Calculated properties

When ω-tungsten diboride is calculated with PET-OMAD-S (machine-learned potential), the elastic constant C44 is 210.8 GPa, the Poisson's ratio (Hill average) is 0.227, the longitudinal speed of sound in a polycrystal is 6.819 km/s, the transverse speed of sound in a polycrystal is 4.052 km/s and the elastic Debye temperature is 640.4 K.

When AsCl₃ (arsenous chloride) in R-3 (at a pressure of 4 GPa) is calculated with r²SCAN+D3(BJ) (remark: without LO-TO splitting), the highest zone-center phonon is 389 cm-1.

When TiVS₄ in P-3m1 is calculated with MS-B86bl (remark: doubtful: it includes the strain energy of another functional's geometry), the formation energy is -1.0 eV/atom.

We ran r²SCAN on Na₄CuCl₅ in R3m and found that its formation energy is -1.7 eV/atom.

When Cr5Mn in Cmmm is calculated with PBEsol (remark: doubtful), the density of states within about 0.2 eV of the Fermi level is 0.906 states/eV per atom and the largest spin moment on one atom is 0.452 μB.

We ran PBEsol on Cr₃Fe₅ in Cmmm (-2% (001) biaxial strain) (remark: doubtful) and found that its longest distance from Cr to its first shell of neighbours is 2.478 Å and its strain normal to the (001) plane is 2.359 %.

When Si₃CGe₂ in P-4m2 is calculated with r²SCAN, the formation energy is 0.3 eV/atom.

When TiCuB in P-3m1 is calculated with PBEsol, the density of states within about 0.2 eV of the Fermi level is 0.475 states/eV per atom.